{"formula": "interstitial H in amorphous In-Zn oxide (In:Zn = 1:5)", "case": "mean over sites", "xc": "HSE06 (relaxed in HSE06)", "remark": "a learned potential made the glass; not checked against measurements; some of its traps are shallow in r2SCAN, and may ionise in a larger cell", "reaction energy ΔE for converting the hydride to OH beside two trapped electrons in the -1 charge state [eV]": -0.17}
{"formula": "hydrogen interstitial (H_i) in amorphous In-Sn oxide with In:Sn = 5:1", "case": "mean over sites", "xc": "DFT (r2SCAN)", "remark": "a learned potential made the glass; not checked against measurements; some of its traps are shallow in r2SCAN, and may ionise in a larger cell", "reaction energy ΔE for converting the hydride to OH beside two trapped electrons in the -1 charge state [eV]": -0.51}
{"formula": "H at an interstitial site in amorphous In-Ga-Sn oxide (In:Ga:Sn = 4:1:1 at. ratio)", "case": "mean over sites", "xc": "DFT (r2SCAN)", "remark": "a learned potential made the glass; not checked against measurements; some of its traps are shallow in r2SCAN, and may ionise in a larger cell", "reaction energy ΔE for converting the hydride to OH beside two trapped electrons in the -1 charge state [eV]": -0.64}